* tetragonal Co2IrNb [P4/mmm, tetragonal], -0.8% biaxial strain in the (110) plane: PBEsol (remark: without LO-TO splitting) highest optical phonon frequency at Γ 247 cm-1
* tetragonal ZnInHf [P4/nmm, tetragonal]: PBEsol (remark: without LO-TO splitting) highest optical phonon frequency at Γ 156 cm-1
* Na2CN2 [C2/m]: PBEsol (remark: without LO-TO splitting) highest optical phonon frequency at Γ 2030 cm-1
* orthorhombic CoGe2 [Cmce, orthorhombic]: PET-MAD-S 1.6 (machine-learned potential) (remark: without LO-TO splitting) highest optical phonon frequency at Γ 279 cm-1
* SrAgIn2 [R3m]: PET-OMAD-S (machine-learned potential) (remark: without LO-TO splitting) highest optical phonon frequency at Γ 158 cm-1
* trigonal HgNaRbF6 [P312, trigonal]: r2SCAN (remark: without LO-TO splitting) highest optical phonon frequency at Γ 452 cm-1
* Rb2TaSI5 [I4mm], on the lattice of Rb2TaSBr5: PBEsol (remark: without LO-TO splitting) highest optical phonon frequency at Γ 472 cm-1
* monoclinic SnGe5S2Te4 [Cm, monoclinic]: PET-OMAD-S (machine-learned potential) (remark: without LO-TO splitting) highest optical phonon frequency at Γ 206 cm-1